First-principles data

At the rVV10 level, P2S3 [P21/c] shows a lowest ω_opt(Γ) (< 0 if imaginary) of 19.60 1/cm.

According to MACE-MPA-0 (machine-learned potential), NiAs-type NbS [P63/mmc] (+2% uniaxial strain along [1-100], other dimensions held) has a lowest ω_opt(Γ) (< 0 if imaginary) of 112.7 1/cm.